First-principles data

Calculations on Ta8Nb2Pd in C2/m with SevenNet-0 (machine-learned potential) yield an E_form of -0.09 eV per atom. With BLYP, we obtain for tetragonal Cs3WO8 (cesium tungsten oxide) in No. 121 (remark: doubtful: it includes the strain energy of another functional's geometry) an E_form of -1.18 eV per atom. With r²SCAN+D3(BJ), we obtain for monoclinic Al4Ge4Te3S in No. 6 an E_form of -0.40 eV per atom. With HSE, we obtain for Ge2Ga2S5 in P-3m1 (remark: doubtful: it includes the strain energy of another functional's geometry) an E_form of -0.36 eV per atom. With PET-MAD-S 1.6 (machine-learned potential), we obtain for Mg3Y3ZnSi2 in P-62m an E_form of -0.61 eV per atom. With GGA-PBEsol, we obtain for monoclinic SrCd2YTe4 (strontium cadmium yttrium telluride) in No. 10 an E_form of -0.86 eV per atom. With r²SCAN, we obtain for orthorhombic Ba2SO in No. 51 an E_form of -2.47 eV per atom. With HSE, we obtain for tetragonal Ti-Ta-Mo-Cu compound Ti2TaMoCu2 in No. 99 an E_form of -0.14 eV per atom. Calculations on monoclinic GeTiO4 in No. 5 with MACE-MPA-0 (machine-learned potential) yield an E_form of -2.48 eV per atom. With HSE, we obtain for triclinic Cu2ZnSnO4 (copper zinc tin oxide) in No. 2 (P-1 ordering) an E_form of -1.22 eV per atom. With HSE, we obtain for trigonal MgTiCl6 (magnesium titanium chloride) in No. 143 an E_form of -1.71 eV per atom. With DFT-LDA, we obtain for Bi2TeI in R-3m an E_form of -0.37 eV per atom. With WC, we obtain for trigonal ZnPb5SeTe5 in No. 156 (remark: doubtful: it includes the strain energy of another functional's geometry) an E_form of -0.32 eV per atom. With r²SCAN, we obtain for tetragonal Cd4SSe3 in No. 123 (remark: doubtful: it includes the strain energy of another functional's geometry) an E_form of -0.65 eV per atom. Calculations on triclinic Pb4Cd2Se3S3 in No. 1 with PET-OMAD-S (machine-learned potential) yield an E_form of -0.52 eV per atom. With PET-OMat-S (machine-learned potential), we obtain for monoclinic MoRePAs3 in No. 8 an E_form of -0.15 eV per atom. Calculations on tetragonal Nb-Ag compound Nb5Ag2 in No. 139 with PET-OMat-S (machine-learned potential) yield an E_form of 0.10 eV per atom. With GGA-PBEsol, we obtain for Sc3Y2Ga2N7 in R3m an E_form of -1.41 eV per atom. With MS-B86bl, we obtain for tetragonal CuPdAsO in No. 129 (remark: doubtful: it includes the strain energy of another functional's geometry) an E_form of -0.25 eV per atom. With r²SCAN, we obtain for tetragonal LaNi2S4 (lanthanum nickel sulfide) in No. 88 (FM) an E_form of -1.10 eV per atom. With SCAN+rVV10, we obtain for trigonal V3MoAl2C2 (vanadium molybdenum aluminum carbide) in No. 156 (remark: doubtful: it includes the strain energy of another functional's geometry) an E_form of -0.50 eV per atom. With r²SCAN, we obtain for orthorhombic PbCo2La2Ge3Si2 in No. 45 an E_form of -0.47 eV per atom. Calculations on tetragonal CsSiN in No. 129 with GGA-PBEsol yield an E_form of 0.10 eV per atom. With DFT-LDA, we obtain for trigonal ZnPb5STe5 in No. 156 an E_form of -0.19 eV per atom. Calculations on orthorhombic Ti-Rh-Sn-Pb compound Ti3Rh6SnPb2 in No. 71 with GGA-PBEsol yield an E_form of -0.55 eV per atom. With GGA-PBEsol, we obtain for rhombohedral Zn2SSe in No. 160 an E_form of -0.73 eV per atom. Calculations on B2SbAs in Cm (Cm order with 44% unlike pairs) with RPA@r²SCAN yield an E_form of 0.11 eV per atom. With r²SCAN, we obtain for tetragonal Hf-Cu compound Hf4Cu3 in No. 139 an E_form of -0.15 eV per atom. Calculations on B1 yttrium nitride with DFT-LDA yield an E_form of -2.34 eV per atom. Experimentally, YN (Fm-3m) has a formation enthalpy of -301 kJ/mol (298 K). With AM05, we obtain for orthorhombic La-Ag-Au compound La2Ag3Au in No. 25 (remark: doubtful: it includes the strain energy of another functional's geometry) an E_form of -0.39 eV per atom. With r²SCAN, we obtain for Zr3TaMn8 in R3m (spins ferromagnetic) (remark: doubtful: it includes the strain energy of another functional's geometry) an E_form of 0.03 eV per atom. With GGA-PBEsol, we obtain for cubic Li-V-Pt-Hg compound LiVPtHg in No. 216 an E_form of -0.16 eV per atom.